PBEsol+DMFT predicts that a neutral Si vacancy (site 2 of 2) in SrLaRu2Si2 in P4mm (24-atom cell) has a maximum long-time d-shell magnetic moment in the paramagnetic phase of 0.072 μ_B and an instantaneous d-shell moment (maximum over sites) of 1.428 μ_B. PBEsol+DMFT predicts that tetragonal Fe$_{7}$Ni in I4/mmm, tetragonal has a maximum long-time d-shell magnetic moment in the paramagnetic phase of 1.841 μ_B and an instantaneous d-shell moment (maximum over sites) of 2.377 μ_B. PBEsol predicts that Ga replacing In (Ga$_{In}$) in D019 InNi$_{3}$ (substitution level 1/6) has a lattice parameter along the a axis of 5.223 Å, a unit-cell parameter c of 4.151 Å, an avg. dopant–NN distance (12 neighbors) of 2.557 Å and a change in average atomic volume of -1.960 %. HISS gives tetragonal Ag$_{2}$GeMgSe$_{4}$ in I$\bar{4}$, tetragonal a calculated band gap of 1.88 eV.